DFT results

r2SCAN meta-GGA run on YRh6Ge3Si [P-6m2] finished: ⟨V_Bader⟩(Y) = 14.8 Å³, ⟨V_Bader⟩(Rh) = 16.6 Å³, ⟨V_Bader⟩(Ge) = 14.0 Å³, ⟨V_Bader⟩(Si) = 9.3 Å³
r2SCAN meta-GGA run on Li3Ce2YSe6 [C2/m] finished: ⟨V_Bader⟩(Li) = 4.2 Å³, ⟨V_Bader⟩(Ce) = 20.9 Å³, ⟨V_Bader⟩(Y) = 15.2 Å³, ⟨V_Bader⟩(Se) = 37.9 Å³
r2SCAN meta-GGA run on IrNi₉Ti₂ [C2/m] finished: ⟨V_Bader⟩(Ti) = 8.7 Å³, ⟨V_Bader⟩(Ni) = 11.5 Å³, ⟨V_Bader⟩(Ir) = 16.8 Å³
r2SCAN+rVV10 run on Bi₂Ga₂In₅ [Cmce] finished: ⟨V_Bader⟩(In) = 24.8 Å³, ⟨V_Bader⟩(Ga) = 20.9 Å³, ⟨V_Bader⟩(Bi) = 34.0 Å³